Q: What does r2SCAN give for HfO<sub>2</sub> in the tetragonal P42/nmc phase with 3.12% tellurium substitution on the cation sublattice (stress-free, one quasi-random Hf31TeO64 cell) (remark: the same calculation in r2SCAN+rVV10 missed its lab check; the tetragonal cell has distorted in this method)?
A: The energy relative to the polar orthorhombic Pca2_1 phase is 82.2 meV per formula unit.

Task: estimate the HSE06 result for Ga<sub>2</sub>PtLi in Fm-3m (r2SCAN structure).
Answer: ρλ at constant λ 10.9 ×10⁻¹⁶ Ω m²